Simulation summary

Crystal; Space group; System; Theory; Remark; Result; measured
LaMoN3; Ama2; -; r2SCAN; -; volume 16 Å³ per atom; -
Cu2HgCl3I; P1; -; GFN1-xTB (tight binding); -; elastic Debye temperature 145.6 K; -
rutile stannic oxide; P42/mnm; under uniaxial strain of -3% in the [110] direction; HSE06; -; theoretical smallest direct gap 2.976 eV; unstrained SnO2 (tetragonal, P42/mnm): band gap 3.6 eV
La2Ni8SiGe; Immm; -; r2SCAN; -; formation energy -0.5 eV per atom; -
Ga2Al5P4Sb3; R3m; -; LDA; -; volume 23 Å³ per atom; -
HfSn2PtS8; C2/m; -; r2SCAN; -; formation energy -0.8 eV per atom; -
KTlS3; Cmc21; -; r2SCAN; -; theoretical smallest direct gap 1.210 eV; -
Bi3O4I; P4/mmm; -; r2SCAN; -; static dielectric constant 42; -
K2HSeI; P21/m; -; HSE06; -; theoretical band gap 4.1 eV; -
CaRhAlSi2; I-4m2; -; HSE06; -; "density of states within about 0.2 eV of the Fermi level 0.219 states/eV per atom; shear modulus (Hill average) 66.20 GPa; Young's modulus (Hill average) 166.5 GPa; elastic constant C11 179.2 GPa; elastic constant C12 64.71 GPa; elastic constant C13 79.65 GPa"; -
Ba2AgAs; R-3m; -; PBEsol; doubtful; "mean electronic relative permittivity 11.76; long-wavelength refractive index (mean over directions) 3.430"; -
strontium zinc oxide; Cmcm; -; r2SCAN; -; formation energy -2.3 eV per atom; -
HfTiB4; Immm; -; PBEsol; -; theoretical band gap 0.0 eV; -
MgAg2SnSe4; I-42m; -0.5% biaxial strain parallel to (100); HSE06; -; theoretical band gap 1.0 eV; -
In4Al2N5P; P3m1; -; r2SCAN; -; "lattice constant a 3.518 Å; lattice constant c 17.19 Å; density 5.534 g/cm³; mean distance to the nearest neighbour 2.064 Å"; -
Hf2InC; R3m; -; PET-OMAD-S (machine-learned potential); -; volume 17 Å³ per atom; -